{"formula": "Ag₂C₃S₃", "sg": "No. 2", "xc": "PET-OMAD-S (machine-learned potential)", "G_VRH [GPa]": 13.39, "E_Hill [GPa]": 35.32, "isotropic Poisson ratio (VRH)": 0.319, "speed of sound (longitudinal, polycrystalline) [km s⁻¹]": 3.477, "speed of sound (shear waves, polycrystal) [km s⁻¹]": 1.792, "Debye temperature ΘD from the average sound velocity [K]": 230.9}